Calculated properties

Within r²SCAN, MnNiP (space group P-62m) is found to have a density of 6.79 g/cm³, an energy relative to the most stable decomposition products of -55 meV atom⁻¹, a cohesive energy E_c of 4.39 eV/atom and a density of states at the Fermi energy of 0.26 per eV per atom.
Li2SrNF (space group Cmcm) was studied in r2SCAN+rVV10, where its density equals 3.04 g/cm³, its energy relative to the most stable decomposition products equals 34 meV atom⁻¹ and its cohesive energy E_c equals 3.82 eV/atom.
Li3SrNiP2 (space group R3m, No. 160) was studied in r²SCAN, where its density equals 3.34 g/cm³, its cohesive energy E_c equals 3.40 eV/atom and its density of states at the Fermi energy equals 0.312 per eV per atom.
Within r²SCAN, Er2NiGa3 (space group Cm, No. 8) is found to have a density of 9.04 g/cm³, an energy relative to the most stable decomposition products of 25 meV atom⁻¹ and a density of states at the Fermi energy of 0.39 per eV per atom.
Tl2TeO3 (space group Cm) was studied in r2SCAN+rVV10, where its density equals 7.79 g/cm³ and its cohesive energy E_c equals 3.62 eV/atom.
Within r²SCAN, LiTaWO6 (space group P-421m, No. 113) is found to have a density of 7.65 g/cm³, an energy relative to the most stable decomposition products of -6 meV atom⁻¹ and a cohesive energy E_c of 6.51 eV/atom.
Within r2SCAN+rVV10, RbNbS3 (space group Cmc21, No. 36) is found to have a density of 3.54 g/cm³ and a cohesive energy E_c of 4.65 eV/atom.
Ti6HgIn (space group Pm-3, No. 200) was studied in r²SCAN, where its density equals 7.10 g/cm³, its energy relative to the most stable decomposition products equals 10 meV atom⁻¹ and its density of states at the Fermi energy equals 0.54 per eV per atom.
Ta3W2NiSi3 (space group Amm2, No. 38) was studied in GGA-PBE, where its density equals 13.00 g/cm³, its energy relative to the most stable decomposition products equals 7 meV atom⁻¹, its cohesive energy E_c equals 7.11 eV/atom and its density of states at the Fermi energy equals 0.47 per eV per atom.
ThOs4P12 (space group Im-3) was studied in r²SCAN, where its density equals 8.52 g/cm³, its energy relative to the most stable decomposition products equals -29 meV atom⁻¹ and its cohesive energy E_c equals 5.38 eV/atom.
PbMo2O6 (space group P4/mmm, No. 123) was studied in r²SCAN, where its density equals 6.95 g/cm³, its energy relative to the most stable decomposition products equals 75 meV atom⁻¹, its cohesive energy E_c equals 5.40 eV/atom and its density of states at the Fermi energy equals 0.26 per eV per atom.
Within r²SCAN, SrZnGe (space group P63/mmc, No. 194) is found to have a density of 5.11 g/cm³, an energy relative to the most stable decomposition products of -82 meV atom⁻¹, a cohesive energy E_c of 3.01 eV/atom and a density of states at the Fermi energy of 0.14 per eV per atom.